DFT results

crystal & space group & system & method & remark & result \\
\hline
CrIrNi & - & (010) film, about 8 Å thick (on the ordered crystal's own axes), with W for the outermost Cr & DFT (LDA) & - & DOS near E$_{F}$ (about ±0.2 eV) 0.745 states/eV per atom \\
RuZn3 & I4/mmm & (100) surface, 5.6 Å film & DFT-r2SCAN & - & DOS near E$_{F}$ (about ±0.2 eV) 0.778 states/eV per atom \\
Hf$_{2}$ZnIn & P4/mmm & (110) face, film thickness 10.7 Å & DFT (LDA) & - & DOS near E$_{F}$ (about ±0.2 eV) 1.056 states/eV per atom \\
VMoMnFeAl & R3m & (11$\bar{2}$0) face, film thickness 6.1 Å & DFT (LDA) & - & DOS near E$_{F}$ (about ±0.2 eV) 1.038 states/eV per atom \\
ScRuCoP$_{2}$ & I$\bar{4}$m2 & (100) face, film thickness 7.6 Å & DFT-r2SCAN & - & DOS near E$_{F}$ (about ±0.2 eV) 0.592 states/eV per atom \\
WCoPt & Imm2 & - & mBEEF & - & DOS near E$_{F}$ (about ±0.2 eV) 0.704 states/eV per atom; mean Fermi speed 4.338 10⁵ m/s \\
YFeIrSi$_{2}$ & I$\bar{4}$m2 & (100) face, film thickness 6.0 Å & DFT-PBEsol & - & DOS near E$_{F}$ (about ±0.2 eV) 0.857 states/eV per atom; maximum local spin moment 1.881 μ_B \\
MgNiSi & P4/nmm & (100) face, film thickness 9.6 Å & WC & - & DOS near E$_{F}$ (about ±0.2 eV) 0.574 states/eV per atom \\
Sr$_{2}$MgZn & - & slab cut parallel to the (110) plane, about 8 Å thick, with thallium in place of the outermost magnesium & DFT-HSE06 & doubtful & DOS near E$_{F}$ (about ±0.2 eV) 0.771 states/eV per atom \\
FeCo5Zn2 & I4/mmm & (100) surface, 5.9 Å film & DFT-PBEsol & - & DOS near E$_{F}$ (about ±0.2 eV) 1.013 states/eV per atom; electron spin polarization in an energy window around E$_{F}$ -67.18 %; maximum local spin moment 2.766 μ_B \\
Ir$_{3}$Co & P$\bar{6}$m2 & - & DFT-HSE06 & - & DOS near E$_{F}$ (about ±0.2 eV) 0.598 states/eV per atom; electron spin polarization in an energy window around E$_{F}$ 1.51 %; maximum local spin moment 2.365 μ_B \\
YScAuAg & F$\bar{4}$3m & - & HISS & - & DOS near E$_{F}$ (about ±0.2 eV) 0.522 states/eV per atom; mean Fermi speed 6.355 10⁵ m/s \\
manganese aluminum & Pmma & (100) face, film thickness 21.3 Å & DFT-PBEsol & - & DOS near E$_{F}$ (about ±0.2 eV) 0.681 states/eV per atom; electron spin polarization in an energy window around E$_{F}$ -34.26 %; maximum local spin moment 2.737 μ_B \\
Ru$_{4}$Ni$_{3}$ & - & slab cut parallel to the (100) plane, ≈8-Å-thick layer, film plane {221} in the underlying cubic frame & DFT-HSE06 & - & DOS near E$_{F}$ (about ±0.2 eV) 0.873 states/eV per atom \\
LaZn4 & Cmcm & (110) surface, 21.3 Å film & HISS & doubtful & DOS near E$_{F}$ (about ±0.2 eV) 0.442 states/eV per atom \\
Mg$_{3}$Y$_{3}$Pt$_{2}$Al & P$\bar{6}$2m & (10$\bar{1}$0) face, film thickness 6.4 Å & mBEEF & doubtful & DOS near E$_{F}$ (about ±0.2 eV) 0.689 states/eV per atom \\
ZrInSn2 & P4/mmm & (110) surface, 8.2 Å film & DFT-PBEsol & doubtful & DOS near E$_{F}$ (about ±0.2 eV) 0.651 states/eV per atom \\
IrCo$_{2}$Ni & P$\bar{6}$m2 & - & r2SCAN+rVV10 & - & DOS near E$_{F}$ (about ±0.2 eV) 0.778 states/eV per atom; mean Fermi speed 3.712 10⁵ m/s; electron spin polarization in an energy window around E$_{F}$ -56.50 %; maximum local spin moment 2.049 μ_B \\
AuCu3-type YbIn$_{3}$ & - & (111) face, film thickness 5.3 Å & DFT-HSE06 & doubtful & DOS near E$_{F}$ (about ±0.2 eV) 0.288 states/eV per atom \\
SrRhAs & P2$_{1}$3 & (001) face, film thickness 6.5 Å & r2SCAN+SOC & - & DOS near E$_{F}$ (about ±0.2 eV) 0.593 states/eV per atom \\
Ca3Zn2Si4 & C2/m & (010) surface, 8.2 Å film & HSE12s & - & DOS near E$_{F}$ (about ±0.2 eV) 0.310 states/eV per atom \\
Pd4Au4Bi & I4/mmm & (110) surface, 12.3 Å film & vdW-DF-C09 & - & DOS near E$_{F}$ (about ±0.2 eV) 0.379 states/eV per atom \\
Pt$_{2}$Zn$_{4}$AlSi & - & slab cut parallel to the (11$\bar{2}$0) plane, thickness ≈ 10 Å, indices referred to the ordered cell, Pd substituted for the outermost Pt & DFT-HSE06 & doubtful & DOS near E$_{F}$ (about ±0.2 eV) 0.244 states/eV per atom \\
NbZnGa & P4/nmm & - & WC & - & DOS near E$_{F}$ (about ±0.2 eV) 0.231 states/eV per atom \\
WSnS4 & Pmmn & sheet, 3 layers & DFT-HSE06 & - & DOS near E$_{F}$ (about ±0.2 eV) 0.183 states/eV per atom \\
Ba$_{3}$Au & R$\bar{3}$m & - & DFT-HSE06 & - & DOS near E$_{F}$ (about ±0.2 eV) 0.910 states/eV per atom; mean Fermi speed 3.170 10⁵ m/s \\
TaIrAl & P$\bar{6}$2m & (10$\bar{1}$0) face, film thickness 19.3 Å & DFT-PBEsol & - & DOS near E$_{F}$ (about ±0.2 eV) 0.567 states/eV per atom \\
Mg$_{2}$Ga$_{2}$Al$_{3}$ & C2/m & (001) face, film thickness 13.3 Å & DFT-HSE06 & - & DOS near E$_{F}$ (about ±0.2 eV) 0.407 states/eV per atom \\
Sc$_{3}$GeS$_{2}$ & Immm & - & TASK & - & DOS near E$_{F}$ (about ±0.2 eV) 0.274 states/eV per atom \\
MgPt$_{2}$Ga & P6$_{3}$/mmc & (10$\bar{1}$0) face, film thickness 11.0 Å & rev-vdW-DF2 & - & DOS near E$_{F}$ (about ±0.2 eV) 0.408 states/eV per atom \\
La3Co & Pnma & (001) surface, 16.2 Å film & AM05 & - & DOS near E$_{F}$ (about ±0.2 eV) 1.174 states/eV per atom \\
K$_{2}$IrO$_{4}$ & C2/m & (001) face, film thickness 11.6 Å & DFT-r2SCAN & - & DOS near E$_{F}$ (about ±0.2 eV) 0.378 states/eV per atom; electron spin polarization in an energy window around E$_{F}$ 98.17 %; maximum local spin moment 0.402 μ_B \\